| Crystal | System | Functional | Remark | ¹⁷O C_Q [MHz] |
|---|---|---|---|---|
| low-density amorphous structure of InGaZnO4 at 5.53 grams per cubic centimetre | O atom (bonded to 1 In and 2 Zn; 1.56 Å from the defect) at interstitial H (charge -1; as a hydroxyl; nearest metals Ga at 2.4 Å, Ga at 2.5 Å, Zn at 2.5 Å, Zn at 2.7 Å and In at 2.9 Å) | HSE06 on r2SCAN geometries | such values missed their lab check; a learned potential made the glass; metals trap two of the electrons, and in HSE06 such forms are almost never as stable as charge +1; includes a lasting rearrangement of the glass | 3.43 |